{"formula": "Ca3IrAl3Si2", "sg": "P-62m", "case": "(10-10) surface plane, 5.9-Å-thick slab", "xc": "rVV10", "density of states within about 0.2 eV of the Fermi level [states/eV per atom]": 1.216}
{"formula": "Ir2Cu3", "sg": "R-3m", "case": "(10-11) surface plane, 9.2-Å-thick slab", "xc": "PBEsol", "density of states within about 0.2 eV of the Fermi level [states/eV per atom]": 0.857}
{"formula": "MgNi2In4", "sg": "R-3m", "case": "(11-20) surface plane, 10.7-Å-thick slab", "xc": "HSE06", "density of states within about 0.2 eV of the Fermi level [states/eV per atom]": 0.374}
{"formula": "Ti2W2C3", "sg": "C2/m", "xc": "HSE06", "density of states within about 0.2 eV of the Fermi level [states/eV per atom]": 0.271}
{"formula": "LaZnGa3", "sg": "P2_1/m", "case": "(001) surface plane, 11.4-Å-thick slab", "xc": "HSE06", "density of states within about 0.2 eV of the Fermi level [states/eV per atom]": 0.316}
{"formula": "Cr2ZrS4", "case": "film, in (001) orientation,, ca. 11 Å thick, in the ordered crystal's own setting", "xc": "LDA", "density of states within about 0.2 eV of the Fermi level [states/eV per atom]": 0.597, "spin polarisation near the Fermi level [%]": 31.56, "largest spin moment on one atom [μB]": 2.674}
{"formula": "ThZn4", "sg": "I4/mmm", "xc": "PBEsol", "density of states within about 0.2 eV of the Fermi level [states/eV per atom]": 0.538}
{"formula": "TiPd2", "case": "film, in (001) orientation,, ca. 9 Å thick, outermost palladium exchanged for cobalt", "xc": "PBEsol", "density of states within about 0.2 eV of the Fermi level [states/eV per atom]": 0.833, "spin polarisation near the Fermi level [%]": -15.36, "largest spin moment on one atom [μB]": 0.978}